Simulation summary

the 180° domain wall on (31-40) in wurtzite BN (an IDB* with a kink every 3½ cells, whose step moves those kinks, at -4% biaxial strain across the polar axis) was studied in r2SCAN+rVV10, where its mean bond length of B (inside a domain) equals 1.524 Å, its mean bond length of B (at the wall) equals 1.517 Å and its mean bond length of B (at the moving wall's transition state) equals 1.514 Å.